Calculated properties

GaN in P63mc, ordered alloy with In on 1 of 2 Ga sites, wurtzite structure, neutral GaInN2 cell of symmetry P3m1, In fills whole (0001) planes, in tension along [0001], other stresses relaxed by DFT (r2SCAN) -> d(In–N) of the most stretched bond at tensile strain ε = 0% 2.176 Å, d(In–N) of the most stretched bond at tensile strain ε = 1% 2.186 Å, d(In–N) of the most stretched bond at tensile strain ε = 2.5% 2.203 Å, d(In–N) of the most stretched bond at tensile strain ε = 5% 2.240 Å, d(In–N) of the most stretched bond at tensile strain ε = 7.5% 2.286 Å, d(In–N) of the most stretched bond at tensile strain ε = 10% 2.343 Å